DFT results

Cl2Cs in C2/m was studied in HSE03, where its calculated lowest direct band-gap energy E_dir equals 3.264 eV.